First-principles data

r2SCAN run on Li2NbO6Ta (R3), V_Ta×, Ta-rich finished: formation energy of the unrelaxed defect = 20.43 eV, change in total magnetic moment = 1 μ_B